Crystal & Space group & System & Method & Bulk modulus B$_{0}$ [GPa] \\
\hline
orthorhombic SrCa$_{2}$WN$_{4}$ & Pmn2$_{1}$, no. 31 & - & PET-MAD-S 1.6 (machine-learned potential) & 85 \\
Sr4HgPb2 & R-3m & - & PBEsol & 28 \\
monoclinic ZrPd$_{3}$Ge$_{2}$Si$_{2}$ & Pm, no. 6 & in the unit cell of ZrCo$_{3}$Ge$_{2}$Si$_{2}$ & PBEsol & 258 \\
HfZr5C6 & P6/mmm & - & r2SCAN & 193 \\
MgCoCuZn & Pmmm & - & SevenNet-l3i5 (machine-learned potential) & 110 \\
trigonal NiAgSn$_{6}$ & P3, no. 143 & - & PBEsol & 64 \\
trigonal Hf$_{4}$Si$_{2}$CN & P-3m1, no. 164 & - & HSE12s & 184 \\
tetragonal Ba$_{2}$Sr$_{2}$SiGe & P-4m2, no. 115 & - & vdW-DF-C09 & 28 \\